Calculated properties

hexagonal ZnO (P63mc) with Al substituting for 6.25% of the Zn atoms (2.6×10²¹ cm⁻³), neutral dopants in a periodic supercell, undoped r2SCAN lattice parameters, without SOC / r2SCAN (remark: the same calculation in HSE06 missed its lab check) / Drude effective mass in the c direction of the dopant-free host with the same number of electrons in rigid bands 0.570 m_0 / conductivity effective mass perpendicular to c (pristine host, rigid-band model, same electron density) 0.592 m_0